According to PBEsol+DMFT, Y8Ni4Al3Ga (space group I4/mmm) has a largest persistent d-electron local moment in the paramagnet of 0.112 μ_B, an instantaneous d-shell moment (maximum over sites) of 1.030 μ_B and a mass enhancement m*/m of 1.152. At the PBEsol+DMFT level, TiPtSe2Te2 (space group Cm) shows a largest persistent d-electron local moment in the paramagnet of 0.000 μ_B, an instantaneous d-shell moment (maximum over sites) of 1.524 μ_B and a mass enhancement m*/m of 1.015.